First-principles data

Formula; Case; Functional; Remark; Log10 of the backward rate constant in s⁻¹ (300 °C, per site at unit coverages)
surface step N2H4* + F* → NH2NH* + HF* on an Mo(110) slab carrying 10.7 preadsorbed F atoms per nm²; in-plane cell area 1.12 nm²; harmonic transition-state theory on rev-vdW-DF2; "this method missed its lab check on clean surfaces' barriers; an adsorbed state may be short-lived; the layer has a lower arrangement that the search missed; the layer rearranges into a higher form than its reference, and a lower one may exist"; 6.2
the reaction SiHSiH* → 2 SiH* on Ru(10-11); -; harmonic transition-state theory on rev-vdW-DF2; this method missed its lab check on barriers; 6.0
reaction Br2* → 2 Br* on Mo/Si-terminated tetragonal MoSi2(110); -; harmonic transition-state theory on optB88-vdW//rev-vdW-DF2; "the same calculation in rev-vdW-DF2 missed its lab check on barriers; no saddle, as the path falls straight to the products; a reactant or product has no intact minimum"; 5.4
reaction TiCpCl2* → TiCl2* + (Cp)* on Si-terminated C54-TiSi2(111); -; harmonic transition-state theory on optB88-vdW//rev-vdW-DF2; "the same calculation in rev-vdW-DF2 missed its lab check on barriers; the surface itself rearranges; the saddle is mainly another motion than the bond's breaking"; 7.8